optB88-vdW//rev-vdW-DF2 predicts that H–N bond cleavage in NH* on Al-terminated D0₂₃-ZrAl₃(110) (remark: the same calculation in rev-vdW-DF2 missed its lab check) has an activation barrier from the adsorbed reactant of 1.43 eV. RPBE//rev-vdW-DF2 predicts that the reaction Al(Me-amd)(CH3)* → Al(Me-amd)* + CH3* on Al-terminated Ni2Al3(10-11) (Me-amd: N,N'-dimethylacetamidinate) (remark: the saddle has no imaginary mode on a rigid slab) has an activation barrier from the adsorbed reactant of 1.72 eV. optB88-vdW//rev-vdW-DF2 predicts that Ta(CH₃)₃Cl₂* dissociation into Ta(CH₃)₃Cl* and Cl* on Si-terminated TaSi₂(101̄2) with 6.5 preadsorbed I atoms per nm² (1.53 nm² cell) (remark: the same calculation in rev-vdW-DF2 missed its lab check on clean surfaces' barriers; the surface itself rearranges; an adsorbed state may be short-lived; the saddle has no imaginary mode on a rigid slab; the layer rearranges into a higher form than its reference, and a lower one may exist; the search may have missed a lower arrangement of the layer; the saddle is mainly another motion than the bond's breaking) has an activation barrier from the adsorbed reactant of 1.83 eV. RPBE//rev-vdW-DF2 predicts that N₂O(ads) → N₂(ads) + O(ads) on Ru(0001) at a PhEt precoverage of 1.3 nm⁻² (1.59 nm² cell, PhEt: ethylbenzene) has an activation barrier from the adsorbed reactant of 0.34 eV, a reverse activation barrier from the separately adsorbed products of 3.21 eV and an energy of the transition state relative to the gas-phase reactant of -0.01 eV. r²SCAN+rVV10//rev-vdW-DF2 gives the reaction Co(CH2CHCH2)(CO)3* → Co(CO)3* + CH2CHCH2* on Si-terminated CoSi2(111) precovered with 6.1 Co per nm² (1.49 nm² cell) (remark: the same calculation in rev-vdW-DF2 missed its lab check on clean surfaces' barriers; a bond is so stretched that an adsorbate may be little more than its pieces; may include the slab's own magnetism; the barrier may be far too high, as the path may not begin at the reactant's lowest pose; a lower path, on which other bonds change too, may exist; only an estimate, as no saddle converged) an activation barrier from the adsorbed reactant of 1.31 eV. rev-vdW-DF2 predicts that the dissociation of adsorbed CO into adsorbed C and O atoms on Ir(211) with 9.1 preadsorbed CO per nm² (1.09 nm² cell) (remark: this method missed its lab check on clean surfaces' barriers) has an activation barrier from the adsorbed reactant of 2.70 eV, a reverse activation barrier from the separately adsorbed products of 1.08 eV, an energy of the transition state relative to the gas-phase reactant of 1.07 eV and an energy of the transition state less that on the clean surface, both relative to the gas of 1.46 eV. optB88-vdW//rev-vdW-DF2 gives the reaction CO* → C* + O* on Si-terminated tetragonal WSi2(112) precovered with 14.5 Si per nm² (1.24 nm² cell) (remark: the same calculation in rev-vdW-DF2 missed its lab check on clean surfaces' barriers; the surface itself rearranges; the search may have missed a lower arrangement of the layer) an activation barrier from the adsorbed reactant of 0.25 eV, an energy of the transition state relative to the gas-phase reactant of -0.93 eV and an energy of the transition state less that on the clean surface, both relative to the gas of -0.97 eV. r²SCAN+rVV10//rev-vdW-DF2 predicts that the reaction SiClI* → SiCl* + I* on Ni/Si-terminated NiSi(010) (axes b < a < c) (remark: the same calculation in rev-vdW-DF2 missed its lab check) has an activation barrier from the adsorbed reactant of 0.31 eV. RPBE//rev-vdW-DF2 gives the reaction SiH3OCH(CH3)2* → SiH2OCH(CH3)2* + H* on Si/Ti-terminated Ti5Si3(0001) (remark: the program warned about an electronic state; the saddle has no imaginary mode on a rigid slab; the barrier may be too low, as DFT didn't follow the whole path; it probably has a faster way to split; the saddle is mainly another motion than the bond's breaking) an activation barrier from the adsorbed reactant of 0.40 eV. r²SCAN+rVV10//rev-vdW-DF2 gives the reaction AlCl2I* → AlCl2* + I* on Al-terminated NiAl(100) (remark: the same calculation in rev-vdW-DF2 missed its lab check) an activation barrier from the adsorbed reactant of 0.22 eV and an energy of the transition state relative to the gas-phase reactant of -2.85 eV. rev-vdW-DF2 gives on Co(0001), the step BH₂OC(CH₃)(CHC(CH₃)(O))(a) → acac(a) + BH₂(a) (acac: acetylacetonate) (remark: this method missed its lab check; a lower, chelated state may have been missed) an activation barrier from the adsorbed reactant of 0.86 eV. RPBE//rev-vdW-DF2 gives the reaction Cu(iPr-amd)* → Cu(CH3CH(CH3)NC(CH2)NCH(CH3)CH3)* + H* on Al/Cu-terminated η2-CuAl(001) (axes b < c < a) (iPr-amd: N,N'-diisopropylacetamidinate) an activation barrier from the adsorbed reactant of 1.60 eV and an energy of the transition state relative to the gas-phase reactant of -1.06 eV.